Crystal, Space group, Case, Method, Result
DyCo0.25Ru0.75Si, Pnma, random alloy, DFT (r2SCAN), "mean magnitude of the sphere-integrated spin moment per Co atom, omitting 4f moments 0.65 μ_B"
Ba2Y0.5Tm0.5RuO6, Fm-3m, random alloy, DFT (r2SCAN), "mean magnitude of the sphere-integrated spin moment per Ru atom, omitting 4f moments 1.56 μ_B; mean magnitude of the sphere-integrated spin moment per O atom, omitting 4f moments 0.11 μ_B"
Y2.167Dy0.833Co2Ge4, C2/m, random alloy, DFT (r2SCAN), "mean magnitude of the sphere-integrated spin moment per Co atom, omitting 4f moments 1.20 μ_B"
Ba2Y0.75Tm0.25RuO6, Fm-3m, random alloy, DFT (r2SCAN), "mean magnitude of the sphere-integrated spin moment per Ru atom, omitting 4f moments 1.56 μ_B; mean magnitude of the sphere-integrated spin moment per O atom, omitting 4f moments 0.11 μ_B"